Crystal  Space group  Case  Functional  Remark  Surface energy [J/m²]  experiment
CuSn2  Pnma  (100) surface, 5.3 Å film  PET-OMAD-S (machine-learned potential)  -  0.50  -
La2PtPd  R-3m, No. 166  (11-20) face, 4.2 Å film  rMS-RPBEl  doubtful: it includes the strain energy of another functional's geometry  0.83  -
MgHf3N  Cmcm, No. 63  (1 1 0) face, 6.3 Å film  r²SCAN  -  2.17  -
TiTa2NbC4  P4/mmm, No. 123  (1 1 0) face, 4.4 Å film  PET-OMat-S (machine-learned potential)  -  1.51  -
Ti4InSbN2  P-6m2, No. 187  (11-20) face, 6.3 Å film  r2SCAN+D3(BJ)-ATM  doubtful: it includes the strain energy of another functional's geometry  1.74  -
Cu2CdSiS2Te2  Fmm2  (110) surface, 5.8 Å film  HSE  -  0.25  -
ZrCuSi2  P4/nmm, No. 129  (1 0 0) face, 7.4 Å film  DFT-LDA  doubtful: it includes the strain energy of another functional's geometry  2.20  -
CaIr2GaSi  P4/nmm  (100) surface, 4.1 Å film  HSE  doubtful: it includes the strain energy of another functional's geometry  1.58  -
Rb2LiCrBr6  P-3m1  (10-10) surface, 6.3 Å film  PBEsol+SOC  doubtful: it includes the strain energy of another functional's geometry  0.10  -
FeRhPd  P4/nmm, No. 129  (1 0 0) face, 4.0 Å film  PET-OMat-S (machine-learned potential)  -  2.01  -
Cs2Tl3Cl5  C2/m, No. 12  (0 1 0) face, 6.8 Å film  GGA-PBEsol  -  0.17  -
La2AgGa2  P4/mbm  (100) surface, 10.6 Å film  PET-OMAD-S (machine-learned potential)  -  0.97  -
CaTl2I4  C2/m, No. 12  (1 0 0) face, 19.6 Å film  r²SCAN  doubtful: it includes the strain energy of another functional's geometry  0.06  -
Co3Ga2Al2  R-3m, No. 166  (0001) face, 12.8 Å film  SOGGA  -  1.70  -
rock-salt TaC  Fm-3m  (001) surface, 6.7 Å film  DFT-LDA  doubtful: it includes the strain energy of another functional's geometry  2.02  TaC (phase not stated): mean surface energy 1.29 J/m² (1373 K)
Fe5Zn  Cmmm, No. 65  (0 1 0) face, 5.9 Å film  r²SCAN  doubtful: it includes the strain energy of another functional's geometry  2.66  -
LaPt2PdSi2  P-3m1, No. 164  (11-20) face, 10.5 Å film  GGA-PBEsol  -  1.57  -
TaNb4  I4/m, No. 87  (0 0 1) face, 6.5 Å film  PET-MAD-S 1.6 (machine-learned potential)  -  2.69  -
FeCoNi  Pnma, No. 62  (0 0 1) face, 14.9 Å film  HISS  doubtful: it includes the strain energy of another functional's geometry  1.53  -
TiNbSi  P-62m, No. 189  (10-10) face, 5.9 Å film  HISS+SOC  doubtful: it includes the strain energy of another functional's geometry  2.93  -
VCu2  P6/mmm, No. 191  (10-10) face, 17.9 Å film  optB86b-vdW  doubtful: it includes the strain energy of another functional's geometry  2.59  -
Ta5Rh4Pt  P4/mmm  (110) surface, 6.0 Å film  r²SCAN  -  2.76  -
BaPd2InGe  P4/nmm, No. 129  (1 0 0) face, 4.5 Å film  HSEsol  doubtful: it includes the strain energy of another functional's geometry  0.78  -
LiCaAs  Pnma  (001) surface, 15.7 Å film  PET-OMAD-S (machine-learned potential)  -  0.81  -